DFT results

α-Al2O3 (space group R-3c), Hf on Al's site next to Si on Al's site, charge +1, spin 1/2, about C3 symmetry, nucleus: Al with 6 O at 1.80 to 2.10 Å, 2.94 Å from the atom with the most spin, mean of 3 alike by PBEsol on HSE06 geometries (remark: this charge is never the stable one; the isotropic part lacks core polarization) -> isotropic ²⁷Al hyperfine coupling a -2.94 MHz, axial ²⁷Al hyperfine coupling b (A∥ = a + 2b) 0.55 MHz
w-aluminum nitride, complex of Ca substituting for Al and Mg substituting for Al, charge 0, spin 1, about Cs symmetry, nucleus: Al with 4 N at 1.87 to 1.88 Å, 4.86 Å from the atom with the most spin, mean of 2 alike by r²SCAN on HSE06 geometries (remark: the ground state is unsure; the isotropic part lacks core polarization) -> isotropic ²⁷Al hyperfine coupling a -13.4 MHz, axial ²⁷Al hyperfine coupling b (A∥ = a + 2b) 0.34 MHz